crystal & symmetry & method & B$_{0}$ [GPa] \\
\hline
K$_{2}$MgI$_{4}$ & Cmmm, No. 65 & r²SCAN & 11 \\
InAl3BP5 & R3m & GFN1-xTB (tight binding) & 80 \\
Sb2S2Se & R3m & r²SCAN+D3(BJ) & 37 \\
Ta$_{2}$TiBi & Cmcm, No. 63 & PET-MAD-S 1.6 (machine-learned potential) & 117 \\